DFT results

Ga₄NP₃ (space group #156) was studied in r2SCAN meta-GGA, where its a equals 3.697 angstrom, its cell length c equals 12.15 angstrom, its ρ equals 4.457 g cm⁻³ and its average nearest-neighbour interatomic distance equals 2.204 angstrom.